Calculated properties

Q: What does VASP (LDA) give for ballistically displaced Al in GaSb subjected to +2% strain?
A: The energy barrier for return is 0.273 eV and the volume change due to lattice relaxation around the pair is -4.79 Å³.

Task: estimate the PBEsol with the dimer method result for ballistically displaced Tl in GaAs subjected to −2% strain.
Answer: energy barrier for return 0.213 eV